With RPBE, we obtain for H at the asymmetric 60° grain boundary (-9 3 4)/(-5 -1 20) in C11b MoSi2 (minimum-energy arrangement found, solute density 3.32 atoms nm⁻²) (remark: not checked against measurements; the solute changed the boundary's structure) an average segregation energy per impurity atom with respect to its preferred site in bulk MoSi2 (negative = favourable) of -1.10 eV.